Computed values

1. InGaZnO4 (amorphous), O atom (bonded to 1 In and 3 Zn; 3.82 Å from the defect) at interstitial H (charge -1; as H on metal; nearest metals Zn at 1.6 Å, Zn at 1.7 Å, Zn at 3.0 Å, Ga at 3.1 Å and Zn at 3.2 Å): DFT-r2SCAN (remark: such values missed their lab check; a learned potential made the glass; usually not the lowest form at this charge) ¹⁷O quadrupolar coupling constant C_Q 3.76 MHz, quadrupole asymmetry parameter η 0.85